With r2SCAN, we obtain for SrRhO3 in Cmcm an unscreened Drude plasma frequency ħω_p of 1.62 eV, a minimum principal-axis bare plasma energy ħω_p,min of 0.47 eV, an absorptance averaged over the solar spectrum in the opaque limit of 74 %, a daylight transmittance of a 10 nm film of 57 %, a width of the hyperbolic frequency range of 0.46 eV and an average interband dielectric loss factor ε″ over the 800–2500 nm band of 2.2.
With r2SCAN, we obtain for PbSbO(PO4) in P-1, triclinic an energy above hull (E_hull) of 1 meV atom⁻¹, an energy of cohesion of 4.79 eV/atom, a theoretical density of 6.11 g/cm³ and a spin-orbit-corrected formation energy per atom of -1.869 eV/atom.
With r2SCAN, we obtain for DyTiGe in P4/nmm, tetragonal a shear modulus μ of 59.6 GPa, an elastic modulus (E) of 147 GPa, a Poisson ratio of 0.24, a theoretical density of 7.49 g/cm³, a bulk modulus of 93.2 GPa and a universal elastic anisotropy index of 0.67.
With r2SCAN, we obtain for NbFe4Si2 in P4_2/mnm, tetragonal an imaginary part of the interband dielectric function at 3 eV of 15 and an imaginary part of the interband dielectric function at 5 eV of 8.2.
With r2SCAN+rVV10 shifted to the HSE06 gap, we obtain for CdSe in I4/m, tetragonal a long-wavelength limit of the optical refractive index n_∞ of 2.31, an electronic contribution to the dielectric constant of 5.34, a n(589 nm) of 2.63, a long-wavelength refractive-index anisotropy of 0.002, a birefringence at a wavelength of 589 nm of 0.156 and an energy at which direct absorption first reaches 1 per micrometre of 1.79 eV. Experiment gives CdSe (P63mc) a refractive index of 2.542 (at 1014 nm) and an electronic permittivity of 6. Experiment gives CdSe (wurtzite, P63mc) a size of the birefringence of 0.019 (single crystal).
Calculations on MnNiAl2 in P4/mmm, tetragonal with r2SCAN yield an average volume per atom of 13 A^3/atom.
With r2SCAN shifted to the HSE06 gap, we obtain for Sr2Mn2O4Se in Pnma, orthorhombic an energy at which direct absorption first reaches 1 per micrometre of 3.56 eV, a calculated E_onset − E_g of 0.69 eV, an energy at which direct absorption first reaches 10 per micrometre of 4.05 eV, a coefficient of direct absorption for 589 nm light of 0.00 per μm and an ideal solar cell efficiency for a 0.5 μm thick absorber with direct absorption only of 1.0 %.
With r2SCAN, we obtain for Mn4FeCo10Ga5 in R-3m, rhombohedral an iron electric field gradient (V_zz) of -0.03 ×10²¹ V/m².
With r2SCAN, we obtain for La2Rh2Pd in Immm a (ρλ)_max (worst transport axis) of 60.4 ×10⁻¹⁶ Ω m².
Calculations on CaLa2Te3 in P-3m1 with r2SCAN+rVV10 (remark: metallic, and in good metals electrons carry most of the heat) yield a κ_e at room temperature (Wiedemann–Franz, r2SCAN) of 12 W m-1 K-1, a B/G of 2.00, a speed of sound (longitudinal) of 3.85 km/s, a shear-wave speed c_s of 2.11 km/s, an average sound velocity of 2.35 km/s, a Debye temperature T_D of 218 K and a minimum lattice thermal conductivity of 0.43 W m-1 K-1.
Calculations on Nb6CrGa2 in P-62m, hexagonal with r2SCAN yield an imaginary part of the interband dielectric function at 0.5 eV of 95, an imaginary part of the interband dielectric function at 0.75 eV of 75, an imaginary part of the interband dielectric function at 1 eV of 46, an imaginary part of the interband dielectric function at 1.25 eV of 33, an imaginary part of the interband dielectric function at 1.5 eV of 32 and an imaginary part of the interband dielectric function at 2 eV of 24.
Calculations on C34H30N4S2 in P-1 with r2SCAN+rVV10 yield a carbon 2p occupation number per atom of 2.7, a centre of gravity of the occupied C 2p states with respect to the top of the valence band of -5.29 eV, a hydrogen 1s occupation number per atom of 0.7, a centre of gravity of the occupied H 1s states with respect to the top of the valence band of -5.30 eV, a nitrogen 2p occupation number per atom of 3.5 and a centre of gravity of the occupied N 2p states with respect to the top of the valence band of -4.38 eV.